DFT results

Hf1 O8 Si2 W1 in Imm2, -1% biaxial strain in the (001) plane; PET-OMat-S (machine-learned potential); cell volume per atom 10.1 A^3/atom